First-principles data

Compound, Symmetry, Case, Theory, Remark, Result
CuAu-ordered AlAs2Ga, P-4m2, "bismuth-on-arsenic substitution, ordered alloy, elemental reference states for all atomic chemical potentials", r2SCAN with HSE06 band edges, not checked against measurements, formation energy with Fermi level in mid gap 1.52 eV; most stable charge with Fermi level in mid gap 0.00 e
overlayer of SiF on Si-terminated Mo5Si3(110), -, slab cell with a surface area of 1.01 nm², r2SCAN+rVV10//rev-vdW-DF2, not checked against measurements; lies above a mixture of thinner and denser layers in rev-vdW-DF2, "mean formation energy per adsorbate (6.0 per nm², against HF(g), SiH4(g) and H2(g)) -1.55 eV"
amorphous In-Ga-Zn-O (In:Ga:Zn = 1:2:1), -, "Zn atom (bonded to 4 O at 1.86 to 2.15 Å), undefected host, quenched structure no. 3", LAK on r2SCAN geometries, "such values missed their lab check; a learned potential made the glass; the sign means little, as η is near 1", quadrupole coupling C_Q of ⁶⁷Zn -41.0 MHz
ClF3 on fluorinated monoclinic ZrO2(-111) with 18.0 F/nm², -, "coverage 0.75 × 10¹⁴ cm⁻², molecular state", RPBE-D3//r2SCAN+rVV10, "not checked against measurements; partly dissociated, with a bond stretched by over 18%; the surface is metastable, as it has a lower form; a bond of the surface opens", adsorption energy (negative if bound) -0.36 eV
C, Fd-3m, "Ga on C's site, net spin 1 μB at charge 0 and 0 μB at charge -1", DD-r2SCAN, "such barriers missed their lab check, and real ones can be far lower", Marcus capture barrier (hole capture at charge -1) 0.80 eV
"4H-SiC(0001), with one H on each top Si atom, after adsorbing 6.1 HF per nm²", -, "reaction HF(g) → HF(surface, split or whole), 0.98 nm² slab cell", HSE06//r2SCAN+rVV10, "r2SCAN+rVV10 missed its lab check on metals; a rebuilt layer, which a real surface needn't reach; on the hexagonally stacked one of this polytype's two terraces", mean reaction energy (from zero up to this coverage) -0.76 eV; mean reaction energy (from 4.1 per nm² up to this coverage) -0.55 eV
"amorphous Si3N4 film surface with NH2 and NH site densities of 4.3 and 4.3 nm⁻², respectively", -, "reaction Zr(NMe2)4 → ZrC8H24N4* (in which the surface's N-Si bond parts; Zr(NMe2)4 = tetrakis(dimethylamido)zirconium), in-plane cell area 1.16 nm²", r2SCAN+rVV10, this method missed its lab check on barriers; its edge-sharing tetrahedra may be unusually reactive; one patch of a glass that a learned potential made; the slab has a lower form, activation barrier (from the adsorbed state) 1.28 eV; transition-state energy (relative to the separated reactants) 0.07 eV
m-HfO2, -, "ruthenium-on-hafnium substitution, charge +1, spin 3/2, about C1 symmetry, nucleus: O with 1 Ru at 2.06 Å and 3 Hf at 2.20 to 2.43 Å, 2.06 Å from the atom with the most spin", HSE06, -, isotropic ¹⁷O hyperfine coupling a -4.01 MHz; axial ¹⁷O hyperfine coupling b (A∥ = a + 2b) 3.16 MHz; quadrupole coupling eQVzz/h of ¹⁷O -3.81 MHz; field-gradient asymmetry η 0.29; net spin on the atom (in its Voronoi cell) 0.095 electrons; net s spin on the atom (in its PAW sphere) 0.002 electrons
"hydroxylated α-cristobalite SiO2(101) (4.9 OH/nm², single silanols)", -, "etch step (*O)2TiF2 + HCl(g) → (*O)TiClF2 + *OH (HCl breaking the Ti-O back bond; once the site has reacted with 1 HF; Ti in place of the reacting Si atom; the site also has a dative bond to *OH), A_cell = 1.63 nm²", HSE06-D3(BJ)//r2SCAN+rVV10, not checked against measurements, adsorption energy before reaction (negative if bound) -0.34 eV; reaction energy (from the separated reactants to the product) -0.04 eV
gas-phase dissociative electron attachment e⁻ + FeCpEt(CO) → FeCp(CO)⁻ + C2H5, -, -, B2GP-PLYP-D3(BJ)//ωB97X-D3(BJ), not checked against measurements; a ground state's spin is unsure, thermochemical threshold energy at 0 K 1.67 eV
zinc-blende GaN doped with 12.5% Ca on the cation sublattice and compensated by 4.17% vacancies on the N sublattice, -, "0 GPa, Ga42Ca6N46 quasirandom supercell, single configuration", PBEsol, the same calculation in HSE06 missed its lab check, computed band gap (counting any defect levels) 0.60 eV
gaseous TiF3⁻, -, "singlet, anion of: titanium trifluoride", ωB97X-D3(BJ), -, harmonic wavenumber (mode 1 of 6 in ascending order) 47 cm-1; harmonic wavenumber (mode 2 of 6 in ascending order) 132 cm-1; harmonic wavenumber (mode 3 of 6 in ascending order) 154 cm-1; harmonic wavenumber (mode 4 of 6 in ascending order) 488 cm-1; harmonic wavenumber (mode 5 of 6 in ascending order) 569 cm-1; harmonic wavenumber (mode 6 of 6 in ascending order) 638 cm-1
non-crystalline InGaZnO4 formed by cooling at 270 kelvin per picosecond, -, "In atom (bonded to 4 O at 2.03 to 2.12 Å), undefected host, quenched structure no. 7", HSE06 on r2SCAN geometries, "such values missed their lab check, which had only other elements; a learned potential made the glass", quadrupole coupling C_Q of ¹¹⁵In 200 MHz
the reaction NH2NH* → NHNH* + H* on Ru(10-11), -, -, harmonic transition-state theory on rev-vdW-DF2, this method missed its lab check on barriers, "log10 of the forward rate constant in s⁻¹ (200 °C) 6.6; log10 of the forward rate constant in s⁻¹ (300 °C) 7.7; log10 of the forward rate constant in s⁻¹ (400 °C) 8.5; log10 of the backward rate constant in s⁻¹ (300 °C, per site at unit coverages) 0.4"
P at a subsurface interstitial site of Al-terminated θ-CuAl2(001), -, "1.4 P nm⁻², minimum-energy site for 2.15 Å ≤ depth ≤ 4.3 Å", r2SCAN+rVV10 on rescaled rev-vdW-DF2 geometries, "the same calculation in rev-vdW-DF2 missed its lab check on pure metals; a whole plane shifted sideways, so it may depend on the slab's size; metastable, as a structure with a displaced host atom lies lower", "absorption energy (P taken from gaseous PH3 minus 3/2 H2, negative if exothermic) 1.57 eV; energy relative to P on the surface 3.07 eV"
YZnGa, P63/mmc, r2SCAN structure, PBEsol, -, "product ρλ of resistivity and mean free path (constant mean free path, along a) 16.8 ×10⁻¹⁶ Ω m²; product ρλ of resistivity and mean free path (constant mean free path, along c) 27.6 ×10⁻¹⁶ Ω m²; product ρλ of resistivity and mean free path (constant mean free path, from the conductivity's mean over directions) 19.3 ×10⁻¹⁶ Ω m²"